* amorphous InGaZnO4 (cooled at 3 K/ps), In atom (bonded to 6 O; 3.92 Å from the defect) at an O vacancy (charge +2; the missing O was bonded to 3 In; nearest metals In at 1.9 Å, In at 2.3 Å, In at 2.3 Å, Ga at 3.0 Å and Ga at 3.5 Å): DFT (r2SCAN) (remark: such values missed their lab check, which had only other elements; a learned potential made the glass; the sign means little, as η is near 1) quadrupole coupling C_Q of ¹¹⁵In -201 MHz, field-gradient asymmetry η 0.96